amorphous In-Ga oxide (In:Ga = 2:1), O atom (bonded to 3 In and 1 Ga; 2.87 Å from the defect) at an O vacancy (charge +2; the missing O was bonded to 3 In and 1 Ga; nearest metals Ga at 2.1 Å, In at 2.2 Å, In at 2.6 Å, In at 2.6 Å and Ga at 3.3 Å) | r2SCAN meta-GGA (remark: such values missed their lab check; a learned potential made the glass) | quadrupole coupling C_Q of ¹⁷O: -1.54 MHz | field-gradient asymmetry η: 0.50
hydroxylated (-111) face of monoclinic-phase HfO$_2$ with singly coordinated OH at 2.3 nm⁻² and bridging OH at 2.3 nm⁻², band of the O-H stretch of hydrogen-bonded OH bonded to two Hf (2 modes per cell) at the reacting site before the step O-H* + Hf(OMe)4 → O-Hf(OMe)3* + MeOH, A$_{cell}$ = 1.3 nm² | r²SCAN+rVV10 (remark: such values missed their lab check in r2SCAN+rVV10; rough for a hydrogen-bonded group) | anharmonic wavenumber (Morse estimate): 2811 cm-1
TiN(100) surface without adsorbates, reaction MoO2Cl2 → MoO2Cl* + Cl* (dissociative adsorption), lateral cell area of 1.16 nm² | r²SCAN+rVV10 | Mo-Cl distance at the transition state (a bond that the reaction breaks): 3.94 Å | lower bound on the transition state's imaginary frequency: 67 cm-1
clean Ru(0001), reaction RuCpEt(CO)2 → C9H9O2Ru* + H* (by C-H scission; RuCpEt(CO)2 = dicarbonyl(cyclopentadienyl)(ethyl)ruthenium) at a full inhibitor layer of butanethiol (bound by BuSH → C4H9S* + ½ H2; 5.7 per nm²), slab cell with a surface area of 1.57 nm² | optB88-vdW//r²SCAN+rVV10 (remark: not checked against measurements; from a constrained structure, not a true saddle; the inhibitors move aside, over an unknown barrier) | transition-state energy (relative to the separated reactants): 5.06 eV | activation barrier (from the adsorbed state): 5.55 eV | shift of the transition-state energy by the inhibitor (inhibited less uninhibited surface, each at its best site): 7.28 eV
CH$_3$ on Rh(111) | optB88-vdW//rev-vdW-DF2 (remark: the same calculation in rev-vdW-DF2 missed its lab check on binding energies) | harmonic free energy of adsorption at 10 Pa (200 °C): -0.80 eV | harmonic free energy of adsorption at 10 Pa (300 °C): -0.55 eV | harmonic free energy of adsorption at 10 Pa (400 °C): -0.31 eV
AlHCl* dissociation to AlH* + Cl* on the IrAl(110) surface exposing both Al and Ir | harmonic transition-state theory on rev-vdW-DF2 (remark: this method missed its lab check on barriers) | log10 of the backward rate constant in s⁻¹ (300 °C, per site at unit coverages): 11.6
germanium (Fd-3m), Bi_Ge at the (111) extrinsic stacking fault, q = 0, including its carrier, as in heavily doped material | r²SCAN (VASP) (remark: not checked against measurements) | segregation energy (on the site nearest the fault plane, negative if bound): -0.022 eV | segregation energy (on the lowest site near the fault, negative if bound): -0.075 eV
Lu/Nb co-doped tetragonal Hf$_{0.5}$Zr$_{0.5}$O$_2$ (P42/nmc) with 12.5% Lu and 12.5% Nb on the cation sites, cell and ions relaxed to zero stress, single Hf$_{12}$Zr$_{12}$Lu$_4$Nb$_4$O$_{64}$ SQS cell | HSE06 hybrid DFT (remark: not checked against measurements) | theoretical band gap (counting any defect levels): 4.88 eV